DFT results

We ran HSEsol on Zr3TaN (space group Pm-3m) and found that its average DOS within approximately ±0.4 eV of the Fermi level is 0.494 states/eV per atom.

When Fe5Ge (iron germanide) (space group #164) is calculated with vdW-DF-cx (remark: doubtful: it includes the strain energy of another functional's geometry), the enthalpy of formation is -0.06 eV atom⁻¹.